First-principles data

According to HSE06, BiAsO₄ [I4₁/a] has a theoretical least direct gap of 4.59 eV, a theoretical band gap with spin-orbit coupling of 3.86 eV, a density of 7.63 g/cm³ and an energy above competing phases of 17 meV/atom. Measurements on BiAsO4 (I41/a) find a density of 7.64 g/cm³ (tetrarooseveltite, scheelite type, from X-ray cell). According to HSE06, Cd₂Zn₂PSeSBr [P222₁] has a theoretical least direct gap of 2.02 eV. At the HSE06 level, Zn₂Be₂Se₃S [Pmn2₁] shows a theoretical least direct gap of 3.69 eV. According to r²SCAN+U, Ni₃Co₂O₆ [C2/m] has a theoretical least direct gap of 2.33 eV. At the r2SCAN level, CoMnO₂ [R-3m] shows a theoretical least direct gap of 1.23 eV. At the HSE06 level, KBa₂Bi₅O₁₂ [P1] shows a theoretical least direct gap of 1.86 eV. At the HSE06 level, TlBa2BiO6 [P21/c] shows a theoretical least direct gap of 0.62 eV and a theoretical band gap with spin-orbit coupling of 0.60 eV. According to HSE06, Rb₂Si₄O₉ [P-62m] has a theoretical least direct gap of 5.09 eV.